Simulation summary

r²SCAN+rVV10 predicts that H2 adsorbed on amorphous SiO2 with 4.1 OH per nm², carrying the product of Ru(chd)(CO)3 → Ru(chd)(CO)2* + CO (in-plane cell area 1.45 nm²) (remark: one patch of a glass that a learned potential made; the precursor's own reaction is doubtful; the slab has a lower form) has a μ_cell(after adsorption) − μ_cell(before adsorption), positive for the positive end outward of 0.01 e Å, a zero-point vibrational energy correction to E_ads of 0.04 eV and a harmonic-limit adsorption entropy at 250 °C, 1 bar of -57 J/(mol K).
r²SCAN+rVV10 gives bis(tert-butylimido)bis(dimethylamido)molybdenum adsorbed on β-Si3N4(0001) with 6.0 OH/nm² and 6.0 NH/nm² (in-plane cell area 1.50 nm²) (remark: the slab has a lower form) a μ_cell(after adsorption) − μ_cell(before adsorption), positive for the positive end outward of 0.94 e Å, a zero-point vibrational energy correction to E_ads of 0.03 eV and a harmonic-limit adsorption entropy at 250 °C, 1 bar of -238 J/(mol K).
r²SCAN+rVV10 predicts that isopropanol adsorbed on a-HfO2 slab with 6.7 surface OH per nm² (in-plane cell area 1.19 nm²) (remark: one patch of a glass that a learned potential made) has a μ_cell(after adsorption) − μ_cell(before adsorption), positive for the positive end outward of 0.10 e Å, a zero-point vibrational energy correction to E_ads of 0.05 eV and a harmonic-limit adsorption entropy at 250 °C, 1 bar of -173 J/(mol K).